DFT results

trimethylgallium adsorbed on clean MgO(100), intact molecule, surface coverage 0.71 nm^-2 by r2SCAN+rVV10 (remark: not checked against measurements) → E_slab+ads − E_slab − E_ads,free -1.41 eV
MnF2⁺ + F + 2e⁻ channel in electron ionization of gaseous MnF3 by CCSD(T)//ωB97X-D3(BJ) (remark: not checked against measurements) → thermodynamic threshold (T = 0 K) 14.39 eV
vapor-phase SiCl2 insertion into a bond of IrCl(CO)3 producing Ir(SiCl3)(CO)3 by ωB97X-D3(BJ) → Hirshfeld charge of the iridium atom in the product -0.09 e, Hirshfeld charge of the silicon atom in the product 0.21 e
Al-substituted perovskite SrTiO3 (1 Al_Ti + 1 H_i per 8 f.u.), most favorable arrangement found, cell and ions relaxed, space group P1, pseudo-cubic axes with a ≤ b ≤ c, monodomain fixed-strain response at 0 K by r2SCAN+rVV10 with PBEsol's Born charges and ε∞ (remark: this method missed its lab check; the cell is polar, so this may be a frozen ferroelectric's response; omits the quantum motion that keeps real SrTiO3 non-polar) → large-signal permittivity along c over ±1 MV/cm 154, polarization change ΔP from 0 to 1 MV/cm along the stiffer of the ±c directions 13.21 μC/cm2, U_stored (1 MV/cm, E ∥ c, stiffer polarity) 4.66 J/cm³, P(1 MV/cm) − P(0) along c in the softer sense 13.93 μC/cm2, stored energy density W at E = 1 MV/cm (E ∥ c, softer sense) 4.81 J/cm³
β-gallia in C2/m, monoclinic, nearest-neighbor Li_Ga–Cl_O pair, lowest-energy configuration for each charge state by r²SCAN (remark: not checked against measurements) → ε(+1/0) − Ev 0.31 eV, d(ET − EV)/dp, +1/0 level -9 meV/GPa, d[EC − ε(+1/0)]/dP 54 meV/GPa
bare Ru(0001) surface, surface Ru atom (bonded to 9 Ru, and to C of the adsorbate; 0.1 Å above the adsorbate-free surface's top heavy atom; one of 2 alike) beside the adsorbed product of the step Co(C5H5)(CO)* → Co(C5H5)* + CO* (earlier: CoCp(CO)2 dissociates at its bond to CO), surface coverage 0.99 nm⁻² by r2SCAN ΔSCF on r2SCAN+rVV10 geometries (remark: its lab check passed, but had no case like this; not fully relaxed in its magnetic state; may be in another magnetic state; the product may have lower forms) → EB(Ru 3d5/2) (EF = 0, calibrated to one experimental line) 279.94 eV, Ru 3d5/2 BE shift from the substrate signal -0.06 eV, Ru 3d5/2 XPS shift due to initial-state effects, measured from the substrate's own peak -0.22 eV, ΔBE_final(Ru 3d5/2) vs. substrate peak 0.16 eV
H/Si0.5Ge0.5(100)-(2×1) with two H per dimer, one on each atom, Si atom (in SiH2; bonded to 2 H, and to Si and Ge of the surface) of reacted SiH2 (inserted into a surface Ge-Si bond), surface coverage 0.82 nm⁻² by PBEsol ΔSCF on r2SCAN+rVV10 geometries (remark: not checked against measurements; one random arrangement of the alloy; other products may be lower) → Si 2p3/2 CLS relative to Si coordinated to 2 H in an isolated SiH2 molecule -3.93 eV
gas-phase dissociation Zn(iBu)⁺ → Zn + iBu⁺ (rearranged) by ωB97M-V//ωB97X-D3(BJ) (remark: not checked against measurements; unsure, as CCSD(T) disagrees) → dissociation energy at 0 K 0.12 eV